First-principles data

Task: estimate the r2SCAN+rVV10 result for Cd3In2Se6 (space group P-3m1).
Answer: average volume per atom 28.4 Å^3/atom

Q: What does r2SCAN meta-GGA give for Hg8Mo3O13 (space group P2/c)?
A: The electronic part of the relative permittivity (ε_el) is 6.62.